Simulation summary

With r2SCAN+rVV10, we obtain for DyPaSe4 (space group C2/m) an electron band mass of 6.10 m0.
With r2SCAN, we obtain for BaSr3Mg2 (space group P4/mmm) an absolute value of eQV_zz/h at the magnesium nucleus of 1.06 MHz and a highest Mg NQR frequency of 0.319 MHz.
With r2SCAN+U, we obtain for Sr2TiMoO6 (space group C2/m) a calculated electronic band gap of 0.50 eV.
With r2SCAN, we obtain for Sr3Au4In7 (space group C2/m) a Drude plasma frequency of 3.95 eV, an rms electron group velocity at EF of 5.95 ×10⁵ m/s, a ρ0 × λ of 20.7 ×10⁻¹⁶ Ω m², a smallest principal plasma frequency of 3.00 eV, a maximum plasma frequency of 4.94 eV and a resistivity–mean free path product along the best axis of 13.5 ×10⁻¹⁶ Ω m².
Calculations on YScRuIn (space group P4mm) with r2SCAN yield a modulus of elasticity in shear of 45.1 GPa, a Young's modulus E of 116 GPa, a Poisson ratio (ν) of 0.29, a crystal density of 6.84 g/cm^3, a bulk modulus (K) of 89.1 GPa and an A^U of 0.68.
With r2SCAN+rVV10, we obtain for K4Y3MnS8 (space group R-3m) a net magnetization of 0.25 Bohr magnetons per atom.
With r2SCAN+SOC, we obtain for BaHgBe2F8 (space group C2/m) a spin splitting of the valence band of 0.00 meV, a valence-band spin-splitting strength αv of 0.00 eV Å, a SOC-induced conduction-band spin splitting of 0.00 meV and a k-linear conduction-band spin-splitting coefficient of 0.00 eV Å.
Calculations on ScTe4 (space group P4/mcc) with r2SCAN+rVV10 yield a shortest Te–Te distance of 2.86 Å and a dNN(Sc–Te) of 3.03 Å.